DFT results

We ran r2SCAN+rVV10 on strontium disulfide (SrS2) (C2/c, No. 15) and found that its average Bader charge of Sr is 1.54 e and its average Bader charge of S is -0.77 e.
When Na4Y3USe8 (R-3m, No. 166) is calculated with r2SCAN+rVV10 shifted to the HSE06 gap, the refractive index extrapolated to infinite wavelength is 2.46, the ion-clamped dielectric constant is 6.07, the refractive index n (λ = 589 nm) is 2.24, the optical anisotropy Δn in the long-wavelength limit is 0.272, the birefringence at 589 nm is 0.104 and the photon energy hν at the 1 per micron onset of direct absorption is 1.11 eV.
When V4CAs2 (Pbam, No. 55) is calculated with r²SCAN, the average Bader volume of V is 10.1 Å^3, the average Bader volume of C is 11.5 Å^3 and the average Bader volume of As is 19.7 Å^3.
We ran r2SCAN+rVV10 on Y2Te2Se (Ibam) and found that its inverse volume compressibility is 53.6 GPa.
We ran r²SCAN on NdNiAl (P-62m) and found that its average Bader charge of Nd is 1.27 e, its average Bader charge of Ni is -1.71 e and its average Bader charge of Al is 0.43 e.
We ran r2SCAN+U on K2VO(P2O7) (P4bm, No. 100) and found that its energy separation to the next valence band of the same spin is 1.58 eV.
When Li4PtRuO6 (C2, No. 5) is calculated with r²SCAN, the average Bader charge of Li is 0.91 e, the average Bader charge of Pt is 1.52 e, the average Bader charge of Ru is 1.80 e and the average Bader charge of O is -1.16 e.
We ran r2SCAN+U on Mn7O12 (Im-3, No. 204) and found that its total magnetic moment per atom is 1.32 μB/atom.
When ScGa2 (Imma, No. 74) is calculated with r²SCAN, the average Bader volume of Sc is 12.3 Å^3 and the average Bader volume of Ga is 20.4 Å^3.
We ran r2SCAN+U on FrMnMo2O8 (C2/m, No. 12) and found that its total magnetic moment per atom is 0.00 μB/atom.
We ran r2SCAN+rVV10 shifted to the HSE06 gap on ZrGeCl6 (C2/m, No. 12) and found that its index of refraction along b at a wavelength of 589 nm is 2.03, its n(589 nm) at 35° from c is 2.24 and its index of refraction at 52° to the a-axis for a wavelength of 589 nm is 2.38.
When La2Co3Ge (R-3m, No. 166) is calculated with r²SCAN, the principal EFG component V_zz at the La site is -2.75 ×10²¹ V/m², the La quadrupolar asymmetry parameter η_Q is 0.00, the magnitude of e²qQ/h at the La site is 13.7 MHz, the highest pure quadrupole resonance frequency of lanthanum is 2.93 MHz, the principal EFG component V_zz at the Co site is -3.23 ×10²¹ V/m² and the Co quadrupolar asymmetry parameter η_Q is 0.81.
We ran r²SCAN on Mn2Rh4GaAl (P4/mmm) and found that its average Bader volume of Mn is 9.9 Å^3, its average Bader volume of Rh is 18.0 Å^3, its average Bader volume of Ga is 11.4 Å^3 and its average Bader volume of Al is 5.7 Å^3.
When SrAc2HfO6 (R3, No. 146) is calculated with r²SCAN, the energy above the hull (EAH) is 54 meV per atom, the cohesive energy of the solid is 6.80 eV per atom, the crystallographic density D_x is 8.24 g/cc and the SOC-corrected formation energy is -3.568 eV per atom.
We ran r²SCAN on VNi4Pt (F-43m, No. 216) and found that its average Bader charge of V is 1.33 e, its average Bader charge of Ni is -0.13 e and its average Bader charge of Pt is -0.83 e.
When manganese(II) selenide (MnSe) (P4/nmm, No. 129) is calculated with r2SCAN+rVV10, the energy above the hull (EAH) is 53 meV per atom, the cohesive energy of the solid is 3.96 eV per atom and the crystallographic density D_x is 4.80 g/cc. When MnSe (Fm-3m) is measured, the cohesive energy is 680 kJ/mol (heats of formation) and the density is 5.45 g/cm³.
When MnSc2PuO8 (Cmmm, No. 65) is calculated with r²SCAN, the effective electron mass in the c direction is 1.2 m0, the m_e* along a is 1.4 m0 and the b-axis electron effective mass is 3.0 m0.
When Zr8Zn (I4/mmm, No. 139) is calculated with r²SCAN, the principal EFG component V_zz at the Zn site is -1.02 ×10²¹ V/m², the Zn quadrupolar asymmetry parameter η_Q is 0.00, the magnitude of e²qQ/h at the Zn site is 3.01 MHz and the highest pure quadrupole resonance frequency of zinc is 0.902 MHz.
When Zr4Fe5Al (P4/mmm, No. 123) is calculated with r²SCAN, the magnetization is 0.19 T and the spin polarization at the Fermi level is -16 %.
We ran r2SCAN+rVV10 shifted to the HSE06 gap on K4AgAt3 (Cmmm, No. 65) and found that its n_a(589 nm) is 2.15, its index of refraction along b at a wavelength of 589 nm is 2.15 and its c-axis refractive index at 589 nm is 2.40.
We ran r²SCAN on YZr2Ru (Immm, No. 71) and found that its yttrium 4d density of states at the Fermi energy per eV per yttrium atom is 0.33, its zirconium 4d density of states at the Fermi energy per eV per zirconium atom is 0.78 and its ruthenium 4d density of states at the Fermi energy per eV per ruthenium atom is 0.25.
We ran r²SCAN on Mg2PdZn (Cmcm, No. 63) and found that its shear modulus is 33.8 GPa, its elastic modulus is 88.3 GPa, its Poisson's ratio σ is 0.31, its crystallographic density D_x is 5.37 g/cc, its inverse volume compressibility is 75.3 GPa and its universal anisotropic index is 0.21.
We ran r²SCAN on TiPd12Sn3 (P4/mmm, No. 123) and found that its mean imaginary part of the interband dielectric function from 800 to 2500 nm is 48.
When FeNi2Al3 (P4/mmm, No. 123) is calculated with r²SCAN, the iron 3d density of states at the Fermi energy per eV per iron atom is 0.80, the nickel 3d density of states at the Fermi energy per eV per nickel atom is 0.36 and the aluminum 3p density of states at the Fermi energy per eV per aluminum atom is 0.17.
When Sc2Fe2GeSiB (Cm, No. 8) is calculated with r²SCAN, the first-neighbor distance r(Fe–B) is 1.83 Å, the first-neighbor distance r(Fe–Si) is 2.22 Å, the first-neighbor distance r(Fe–Ge) is 2.29 Å and the first-neighbor distance r(Sc–B) is 2.50 Å.
When V3Cr3As2 (R32, No. 155) is calculated with r²SCAN, the average Bader volume of V is 10.2 Å^3, the average Bader volume of Cr is 11.3 Å^3 and the average Bader volume of As is 17.1 Å^3.
We ran r²SCAN on Y4ZrZn5 (P4/mmm) and found that its first-neighbor distance r(Zr–Zn) is 2.91 Å and its first-neighbor distance r(Y–Zn) is 3.08 Å.
We ran r²SCAN on Li2HgSnF8 (Cmmm) and found that its hole effective mass along the b axis is 1.2 m0 and its hole mass parallel to the c-axis is 3.5 m0.
When Cu3GeO2(PO4)2 (P21/m, No. 11) is calculated with r²SCAN, the stiffness matrix element C44 is 45.0 GPa, the stiffness matrix element C55 is 68.5 GPa, the stiffness matrix element C66 is 54.6 GPa, the stiffness matrix element C15 is 34.3 GPa, the stiffness matrix element C25 is 33.6 GPa and the stiffness matrix element C35 is 42.1 GPa.
When MnTeO4 (P2/c) is calculated with r2SCAN+U, the volume per atom is 11.8 Å^3/atom.
When SrBiIn2O6 (R3) is calculated with r²SCAN, the energy above the hull (EAH) is 75 meV per atom, the cohesive energy of the solid is 4.45 eV per atom, the crystallographic density D_x is 7.24 g/cc and the SOC-corrected formation energy is -1.809 eV per atom.
When NpHAt2 (R3m, No. 160) is calculated with r2SCAN+rVV10 shifted to the HSE06 gap, the refractive index for 589 nm light polarised normal to the c axis is 2.50 and the c-axis refractive index at 589 nm is 2.52.